{"compound": "antiferrodistortive SrTiO3", "system": "Ag substitutional on Ti (Ag_Ti), 1 in every 8 substituted", "method": "r²SCAN+rVV10", "substitution energy E_sub [eV]": 11.81}